Calculated properties

| Compound | Space group | Case | Functional | Total germanium spin population [electrons] | Total oxygen spin population [electrons] | Total rhodium spin population [electrons] |
|---|---|---|---|---|---|---|
| rutile germanium dioxide | P4_2/mnm, #136 | Rh atom occupying a Ge lattice site, +1 charge state, total spin 1, close to D2h | DD-PBE0 on HSE06 geometries | -0.01 | 0.92 | 1.09 |